First-principles data

r2SCAN on HSE06 geometries run on zinc-blende GeSi, defect pair of a tin-on-germanium substitution and the silicon vacancy (SnGe–VSi), an ordered alloy, charge 0, spin 1, about C3v symmetry, nucleus: Si with 4 Ge at 2.39 to 2.41 Å, 2.4 Å from the atom with the most spin, mean of 6 alike (remark: the ground state is unsure; probably depends on the cell's size; the isotropic part lacks core polarization) finished: isotropic HFCC of ²⁹Si = -5.41 MHz, axial spin-dipolar term b of the ²⁹Si A-tensor (A∥ = a_iso + 2b) = -2.23 MHz
HSE06 on r2SCAN geometries run on amorphous In-Zn-O with In:Zn = 1:2, O atom (bonded to 3 In and 1 Zn; 3.06 Å from the defect) at interstitial H (charge +1; as a hydroxyl; nearest metals Zn at 2.4 Å, Zn at 2.5 Å, Zn at 2.6 Å, Zn at 2.7 Å and In at 2.7 Å) (remark: such values missed their lab check; a learned potential made the glass) finished: C_Q(¹⁷O) = -1.29 MHz
r2SCAN on HSE06 geometries run on 4H-CSi, defect pair of a beryllium-on-silicon substitution and a phosphorus-on-carbon substitution (BeSi–PC), 4H polytype, charge 0, spin 1/2, on the hexagonal site of Si and the quasi-cubic site of C, about C1 symmetry, nucleus: C with 1 Be at 1.85 Å and 3 Si at 1.86 to 1.88 Å, 2.91 Å from the atom with the most spin finished: integrated spin magnetization in the atom's Voronoi volume = 0.163 electrons
r²SCAN run on amorphous In-Ga-Zn oxide (In:Ga:Zn = 3:2:1), O atom (bonded to 2 Ga and 2 Zn; 3.28 Å from the defect) at interstitial H (charge -1; as H on metal; nearest metals Zn at 1.7 Å, In at 1.8 Å, In at 2.6 Å, In at 3.3 Å and Ga at 3.7 Å) (remark: such values missed their lab check; a learned potential made the glass; usually not the lowest form at this charge) finished: C_Q(¹⁷O) = 3.72 MHz, asymmetry ηQ of the quadrupole coupling tensor = 0.44